DFT results

SrCd2O3 in Cmmm
functional: vdW-DF3-opt1
mean density of states in a window of roughly ±0.2 eV centred on E_F: 0.143 states/eV per atom

TiCo2Pt in P4/mmm
functional: r²SCAN+rVV10
remark: doubtful
mean density of states in a window of roughly ±0.2 eV centred on E_F: 0.528 states/eV per atom
avg. Fermi velocity v_F: 3.106 10⁵ m/s
near-E_F spin polarization: -89.09 %
maximum site-projected spin moment: 1.394 μB

IrPdGeSi in Pmn21
functional: DFT-PBEsol
mean density of states in a window of roughly ±0.2 eV centred on E_F: 0.196 states/eV per atom
modulus of rigidity (Hill average): 84.43 GPa
modulus of elasticity (Hill average): 220.6 GPa
Poisson's ratio from the Hill-averaged bulk and shear moduli: 0.306
polycrystalline longitudinal sound velocity: 5.216 km s⁻¹
shear sound speed (polycrystalline): 2.756 km s⁻¹

WAl2Cu in P4/mmm
functional: SG4
mean density of states in a window of roughly ±0.2 eV centred on E_F: 0.487 states/eV per atom

Mg3Ir2RhIn3 in P-62m
functional: DFT-HSE06
mean density of states in a window of roughly ±0.2 eV centred on E_F: 0.366 states/eV per atom

TiIrAl5 in P4/mmm
functional: WC
mean density of states in a window of roughly ±0.2 eV centred on E_F: 0.444 states/eV per atom

ScHf4Ti in Amm2, +2.4% biaxial strain in the (100) plane
functional: MS2
mean density of states in a window of roughly ±0.2 eV centred on E_F: 0.695 states/eV per atom
elastic strain energy: 14.23 meV/atom
⟨σ_∥⟩ (tension positive): 4.511 GPa

Ba2ScTiO6 in Fm-3m
functional: DFT-r2SCAN
mean density of states in a window of roughly ±0.2 eV centred on E_F: 0.678 states/eV per atom

CsInBr3 in Fm-3m, using the CsInCl3 cell parameters
functional: DFT-r2SCAN
remark: doubtful: the cell isn't fully relaxed
mean density of states in a window of roughly ±0.2 eV centred on E_F: 0.169 states/eV per atom

Nb3In in Pm-3n, -1% biaxial strain in the (110) plane
functional: r²SCAN+SOC
mean density of states in a window of roughly ±0.2 eV centred on E_F: 1.361 states/eV per atom
elastic strain energy: -0.535 meV/atom
⟨σ_∥⟩ (tension positive): -0.260 GPa

Ti3Ir2Pd in P4/mmm
functional: DFT (LDA)
mean density of states in a window of roughly ±0.2 eV centred on E_F: 1.151 states/eV per atom

Zr3N2 in R-3m, [1-100] axis strained by +2.4%, remaining dimensions unchanged
functional: DFT-PBEsol
mean density of states in a window of roughly ±0.2 eV centred on E_F: 0.582 states/eV per atom
elastic strain energy: 8.731 meV/atom
uniaxial stress (tension positive): 8.019 GPa